First-principles data

crystal  symmetry  system  functional  remark  result  lab value
Ga2AsP  Cm  +1% [001] uniaxial strain  revPBE+D3  -  mean electron mass 0.12 electron masses  -
ZrGeSi2O8  P3  at a pressure of 4 GPa  DFT (r2SCAN)  -  mean electron mass 0.60 electron masses  -
Pb2SiN2Cl2  C2/m  at a pressure of 2 GPa  PET-MAD-S 1.6 (machine-learned potential)  -  volume 19.9 Å³ per atom  -
ZnCdSeTe  R3m  +1.6% (0001) biaxial strain  DFT-PBE  -  lowest optical phonon at the zone centre (negative if imaginary) 39.60 cm⁻¹  -
IrCoSi2  Pmn21  -  MACE-MPA-0 (machine-learned potential)  doubtful: it relaxed to a cell whose proportions differ from the given one's by over 8%; without LO-TO splitting  top optical phonon 458 cm⁻¹  -
AlZr2  I4/mcm  -1% (001) biaxial strain  DFT (r2SCAN)  -  density of states within about 0.2 eV of the Fermi level 0.949 states/eV per atom; energy relative to the unstrained cell 1.776 meV/atom; mean in-plane stress, positive in tension -1.579 GPa  -
zinc-blende SiGe  -  -  DFT-PBEsol  -  energy relative to the I-4m2 structure -195.0 meV/atom  -
wurtzite GaAs  -  -  PET-MAD-S 1.6 (machine-learned potential)  -  shear modulus (Hill average) 40.26 GPa; Young's modulus (Hill average) 99.68 GPa; elastic constant C11 122.6 GPa; elastic constant C12 40.50 GPa; elastic constant C13 25.59 GPa; elastic constant C33 141.8 GPa  GaAs (F-43m): Young's modulus = 119 GPa (single crystal); GaAs (phase not stated): shear modulus = 46.6 GPa (isotropic average)